Calculated properties

At the HSE06 level, tungsten-site tantalum (Ta_W) in WNb3C4 (R-3m, No. 166) (1-in-4 replacement) shows a substitution energy of -2.02 eV.
At the r2SCAN level, indium-site aluminum (Al_In) in hexagonal GaInO3 (P63/mmc, No. 194) (1-in-8 replacement) shows a substitution energy of -2.82 eV.
At the r2SCAN+D3(BJ) level, tin-site lead (Pb_Sn) (next to 3 S and 3 Se) in Sn4NbS8Se2 (P-3m1, No. 164) (1-in-16 replacement) shows a substitution energy of 1.29 eV.
According to r2SCAN, manganese-site rhenium (Re_Mn) in Pd9MnTi2 (P4/mmm, No. 123) (1-in-4 replacement) has a substitution energy of 2.18 eV.
According to r2SCAN, titanium-site niobium (Nb_Ti) in Al2Ni2RhIrTi2 (P-4m2, No. 115) (1-in-8 replacement) has a substitution energy of 1.15 eV.
At the SevenNet-0 (machine-learned potential) level, aluminum-site germanium (Ge_Al) in FeSi-type AlPd (1-in-16 replacement) shows a substitution energy of 0.92 eV.
At the LDA level, tantalum-site molybdenum (Mo_Ta) in RuTaK2O6 (Fm-3m, No. 225) (1-in-4 replacement) (remark: not the ground state; doubtful: it includes the strain energy of another functional's geometry) shows a substitution energy of 2.52 eV.
According to HSE06, In substituting for Au in Au (Fm-3m) (1 in 27) (remark: doubtful) has a substitution energy of -0.97 eV.
At the SevenNet-l3i5+D3(BJ) (machine-learned potential) level, tungsten-site magnesium (Mg_W) in hexagonal tungsten disilicide (1-in-9 replacement) shows a substitution energy of 1.91 eV.
At the PET-OMat-S (machine-learned potential) level, platinum-site nickel (Ni_Pt) (next to 12 Pt) in SnPt7 (Fm-3m, No. 225) (1-in-28 replacement) shows a substitution energy of -0.04 eV.
At the r2SCAN+D3(BJ) level, sulfur-site bromine (Br_S) in Al2Ag2STe3 (C2, No. 5) (1-in-4 replacement) shows a substitution energy of 2.03 eV.
According to SevenNet-0 (machine-learned potential), gallium-site silicon (Si_Ga) in GaZn4Au (P4/mmm, No. 123) (1-in-4 replacement) has a substitution energy of 0.56 eV.